DFT results

CHC on a tetragonal MoSi₂(110) surface terminated by both Mo and Si atoms / rev-vdW-DF2 / minimum adsorbate–surface C–Mo distance 1.98 Å / minimum adsorbate–surface C–Si distance 2.11 Å / adsorbate C–C bond length 1.41 Å / adsorbate C–H bond length 1.10 Å
CO adsorbed on Mo(321) already carrying 18.9 O adatoms per square nanometre, cell cross-section 1.11 nm^2 / rev-vdW-DF2 (remark: the surface itself rearranges; the layer rearranges into a higher form than its reference, and a lower one may exist; an adsorbed state may be short-lived; the layer has a lower arrangement that the search missed; may include a further rebuilding of the surface) / minimum adsorbate–surface C–Mo distance 2.10 Å / adsorbate C–O bond length 1.14 Å